Na3HF2 (space group Immm), +1.6% uniaxial strain along [001] by N12-SX -> theoretical min. direct gap 6.944 eV
cubic GaCuRhTi (space group F-43m), (111)-plane biaxial strain: -2.4% by PET-OMat-S (machine-learned potential) -> lowest q = 0 optical phonon frequency ν_opt (minus sign if imaginary) 98.10 cm-1
trigonal AlAg2Y3 (space group P-3m1) by r2SCAN -> ρλ along the c-axis 28.63 10⁻¹⁶ Ω m²
tetragonal CuMgSrSi2 (space group I-4m2) by r2SCAN -> bulk resistivity at room temperature 12.4 μΩ·cm
tetragonal Y2NBi (space group P4/nmm), (110)-plane biaxial strain: +1% by PET-OMAD-S (machine-learned potential) -> volume per atom 23.0 Å^3/atom
cubic aluminum nitride (space group Fm-3m), (001)-plane biaxial strain: +2.4% by r2SCAN -> ρ 4.024 g/cm3, average distance from each atom to its closest neighbor 1.983 Å, minimum first-shell distance around Al 1.983 Å, maximum distance from Al to its first-shell neighbors 2.065 Å, (001) out-of-plane strain -1.689 %; vs observed: unstrained AlN (hexagonal, P63mc): density 3.255 g/cm³ (298 K)
rhombohedral ordered Al0.5Ga0.5N (space group R3m), (0001)-plane biaxial strain: +1.6% by r2SCAN -> low-frequency dielectric constant 9.2
cubic Tl2PdF6 (space group Fm-3m) by HSE06 -> theoretical min. direct gap 3.067 eV
tetragonal ordered AlAs0.875Sb0.125 (space group P-4m2) by r2SCAN -> lowest q = 0 optical phonon frequency ν_opt (minus sign if imaginary) 81.55 cm-1, mean phonon thermal conductivity κph at a temperature of 300 K 53.35 W/(m K), lattice thermal conductivity perpendicular to the c axis at room temperature 53.82 W/(m K), lattice thermal conductivity κL along c at room temperature 52.41 W/(m K), average lattice thermal conductivity of the isotopically pure crystal at room temperature 53.90 W/(m K)
tetragonal AlMnV (space group I4mm) by HSE06 (remark: without LO-TO splitting) -> highest-frequency Γ mode without LO–TO splitting 438 cm-1
orthorhombic B3NP2 (space group Imm2), [001] axis strained uniaxially by +3.6% by r2SCAN (remark: without LO-TO splitting) -> highest-frequency Γ mode without LO–TO splitting 934 cm-1
orthorhombic PtO2F (space group C222_1) by rVV10+U -> electronic DOS in a window of about ±0.2 eV centered on the Fermi energy 0.739 states/eV per atom